formula, symmetry, system, method, remark, result, measured
triclinic BaF6SnV, #1, "Vac_F (q = 0) (site 6 of 6), 27-atom cell", DFT-PBEsol, -, mean outward shift of the defect site's first shell of neighbours -0.108 Å; largest shift of a host atom 0.737 Å, -
tetragonal Al3Ga2N4P, #119, -, B3PW91, -, calculated widest gap near the Fermi level 1.211 eV; calculated gap between filled and empty levels 1.211 eV, -
trigonal Ge4SiSn7, #156, "V_Ge (q = 0) (site 2 of 4), 36-atom cell", optB86b-vdW, -, density of states within about 0.4 eV of the Fermi level 0.249 states/eV per atom, -
tetragonal CeS4Sn, #123, -, DFT-PBEsol, -, density of states within about 0.4 eV of the Fermi level 0.745 states/eV per atom, -
Pd3Te2, -, "(010) slab, about 11 Å thick, with Se for the outermost Te", hybrid DFT (HSE06), -, density of states within about 0.2 eV of the Fermi level 0.487 states/eV per atom, -
Ba2SrIn, P4mm, "neutral Ba-on-In antisite, 32-atom cell, from the pure elements", PET-OMat-S (machine-learned potential), -, formation energy 1.6 eV, -
monoclinic O4Sn3, #14, "Ir_Sn (6-fold site), 1 in 12", optB88-vdW, -, net spin moment of the cell 1 μB; largest spin moment on one atom 0.593 μB, -
hexagonal Ag5CuSr6Zn6, #189, -, hybrid DFT (HSE06), -, calculated band gap 0.0 eV, -
NbCo4Ni, F-43m, -, vdW-DF-C09, -, density of states within about 0.4 eV of the Fermi level 1.518 states/eV per atom; spin polarisation near the Fermi level -54.55 %; largest spin moment on one atom 1.001 μB, -
Zr3TiS8, R-3m, "sheet, 3 layers", r2SCAN+rVV10, -, cleavage energy 0.3 J/m², -
monoclinic Co2GeNi2Si3, #6, "Pt_Co (10-fold site), 1 in 8", hybrid DFT (HSE06), -, density of states within about 0.4 eV of the Fermi level 0.177 states/eV per atom, -
monoclinic Hf2Se8TiZr, #10, "substitutional vanadium on the Hf site, 1 in 6", PBE0, -, largest spin moment on one atom 1.859 μB, -
tetragonal MoTa3W2(110), #123, 9.1 Å film, DFT-PBEsol, -, surface energy 3.1 J/m², -
monoclinic CdNa2O4Pb, #10, "Bi_Pb, 1 in 4", DFT-PBEsol, -, calculated widest gap near the Fermi level 0.822 eV; calculated gap between filled and empty levels 0.000 eV, -
Zr2Al2Si2C5, R-3m, "Ga substituting for Al, 12.5% Ga", SG4, "doubtful: differences from other cells or methods may come from unequal k-meshes, smearings or other settings", density of states within about 0.4 eV of the Fermi level 0.138 states/eV per atom, -
cubic AuInZr(110), #216, 15.9 Å film, hybrid DFT (HSE06), -, calculated band gap 0.0 eV, -
NiPd, -, "(11-20) slab, about 8 Å thick, with Ru for the outermost Pd", HSE03, -, calculated band gap 0.0 eV, -
Mg2Cu3Ga, P63/mmc, -, DFT (LDA), -, density of states within about 0.4 eV of the Fermi level 0.273 states/eV per atom, -
monoclinic AlGa3InSb5, #8, -, DFT-PBEsol, -, formation energy -0.1 eV per atom, -
ScZr2Ni2, P4/mbm, -, DFT (r2SCAN), -, volume 18 Å³ per atom, -
Ca2Pd4Ge3Si, C222, "Zr substituting for Ca, 1 in 6", r2SCAN+SOC, doubtful: it includes the strain energy of another functional's geometry, substitution energy 0.8 eV, -
rutile F2Mg, -, "Ca_Mg, 1 in 8", hybrid DFT (HSE06), -, calculated widest gap near the Fermi level 9.211 eV; calculated gap between filled and empty levels 9.211 eV, "undoped F2Mg (P42/mnm): optical gap 11.8 eV (single crystal, approximate one-photon absorption edge)"
rhombohedral Ge3SbTe4Y8, #166, -, r2SCAN+SOC, -, density of states within about 0.4 eV of the Fermi level 0.206 states/eV per atom, -
monoclinic CrF6GaIn, #5, "F_i (q = 0), 27-atom cell, from the pure elements", DFT (r2SCAN), -, formation energy -3.8 eV, -